{"compound": "anatase TiO2", "system": "shear strain of +4.5% between the [001] and [100] directions", "method": "PBEsol", "remark": "doubtful: the differences between the cells may be largely numerical noise or rounding", "static dielectric constant": 50, "lab value": "unstrained TiO2 (anatase, I41/amd): static permittivity = 31"}
{"compound": "Ca4As2BrI", "space_group": "R-3m, No. 166", "system": "shear strain of +1.5% between the [11-20] and [1-100] directions", "method": "PBEsol", "static dielectric constant": 13}
{"compound": "CaPtWO6", "space_group": "P312", "method": "PBEsol", "static dielectric constant": 15}
{"compound": "Cu4Zn2Si2Se5S3", "space_group": "P1, No. 1", "system": "shear strain of +6.75% between the [001] and [100] directions", "method": "r2SCAN", "remark": "doubtful", "static dielectric constant": 10}